First-principles data

Formula & Symmetry & Case & Functional & net unpaired spin on all beryllium atoms combined [electrons] & net unpaired spin on all carbon atoms combined [electrons] \\
\hline
C & Fd-3m & Be on C's site next to a vacancy of C, charge -3, spin 1/2, about Cs symmetry & DFT-HSE06 & -0.01 & 1.00 \\